Calculated properties

1. NaPbH in P2₁/m, monoclinic: PBEsol Voigt–Reuss–Hill shear modulus 7.96 GPa, modulus of elasticity (Hill average) 20.63 GPa, ν (Hill average) 0.295, aggregate compressional wave velocity VP 2.168 km s⁻¹, vt (polycrystal) 1.168 km s⁻¹, Debye temperature from elastic constants 138.7 K